First-principles data

YVO4 in I41/amd, Ta substituting for Y, 1 in 6 by r2SCAN => net spin moment of the cell 1.942 μB, largest spin moment on one atom 0.577 μB
monoclinic CaZnTeO5 in C2/c, no. 15 by PBEsol => formation energy -1.77 eV/atom
hexagonal BaSi2 (barium disilicide) in P6/mmm, no. 191, neutral S in an interstitial position (S_{i}), 36-atom cell by MS1 => density of states within about 0.4 eV of the Fermi level 0.484 states/eV per atom
tetragonal Rb2TiCl4Br2 in I4/mmm, no. 139 by r2SCAN+D3(BJ)-ATM (remark: doubtful) => hole mass (harmonic mean over directions) 1.284 m_e
rhombohedral BeHg6Te7 in R3, no. 146, Ga-on-Hg substitution (Ga_{Hg}) (site 1 of 2), 1 in 12 by r2SCAN (remark: doubtful) => substitution energy -0.08 eV
rhombohedral Zr2InC in R-3m, no. 166, neutral B in an interstitial position (B_{i}), 52-atom cell by r2SCAN => largest shift of a host atom 0.183 Å
YScAgCu in P4mm by r2SCAN => lattice constant a 3.396 Å, lattice constant c 7.023 Å
monoclinic Sr4Au5Ge3 in Cm, no. 8, neutral He in an interstitial position (He_{i}), 36-atom cell, from the pure elements by PBEsol => formation energy 1.11 eV
trigonal Fe2Rh3Cu (10-10) in P-3m1, no. 164, 7.2 Å film by r2SCAN => density of states within about 0.2 eV of the Fermi level 0.560 states/eV per atom, spin polarisation near the Fermi level -62.15 %, largest spin moment on one atom 3.490 μB
tetragonal SrMg2Ir4Si4 in I-42m, no. 121, neutral vacant Ir site (Va_{Ir}), 33-atom cell by mBEEF => density of states within about 0.4 eV of the Fermi level 0.326 states/eV per atom
trigonal In3Al3P2As4 in P3m1, no. 156 by BEEF-vdW => calculated widest gap near the Fermi level 0.640 eV, calculated gap between filled and empty levels 0.640 eV
tetragonal Cd2SeTe in I-42d, no. 122 by N12-SX => hole mass (harmonic mean over directions) 0.270 m_e
tetragonal IrPd2Zn5 (100) in I4/mmm, no. 139, 9.7 Å film by r2SCAN => mean distance to the nearest neighbour 2.591 Å, distance between the film's outermost nuclei 8.078 Å, shortest distance between two atoms 2.518 Å
hexagonal VGe2 (vanadium digermanide) in P6222, no. 180 by LDA (remark: doubtful: it includes the strain energy of another functional's geometry) => formation energy -0.25 eV/atom
Mg2Pt6B in P4/mmm, neutral Pt vacancy (14-fold site), 36-atom cell, from the pure elements by r2SCAN => formation energy 0.47 eV
trigonal In4GaB3Sb8 in P3m1, no. 156 by r2SCAN-L => formation energy 0.23 eV/atom
Pd8As2P in C2/m, (100) surface, 6.7 Å film by optB88-vdW => density of states within about 0.2 eV of the Fermi level 0.447 states/eV per atom
tetragonal Ti2Pd2GaBi in I-42d, no. 122 by PET-OMat-S (machine-learned potential) => lowest optical phonon at the zone centre (negative if imaginary) 76.92 cm⁻¹
monoclinic HfPt4S4Se6 in C2/m, no. 12 by rVV10 => formation energy -0.62 eV/atom
orthorhombic HfRhAs in Pnma, no. 62, Si-on-As substitution (Si_{As}), 1 in 8 by HSE06 => density of states within about 0.4 eV of the Fermi level 0.251 states/eV per atom
trigonal TaNb2MoC2 in P3m1, no. 156 by PBEsol => density of states within about 0.4 eV of the Fermi level 0.384 states/eV per atom
BaMgCu in P4/nmm by OFR2 => density of states within about 0.2 eV of the Fermi level 0.773 states/eV per atom
Ti5CrN6 in C2/m, Hf substituting for Ti (site 3 of 3), 1 in 15 by r2SCAN (remark: not the ground state; doubtful: it includes the strain energy of another functional's geometry) => substitution energy 0.05 eV
HfTa2Nb2, (0001) surface slab, about 10 Å thick (on the ordered crystal's own axes), with V for the outermost Ta by rev-vdW-DF2 => calculated band gap 0.00 eV